CsRbO in R3m / r2SCAN+rVV10 / total magnetic moment per atom 0.00 μB/atom
YZrBSe in P6$_{3}$mc / PBE / total magnetic moment per atom 0.00 μB/atom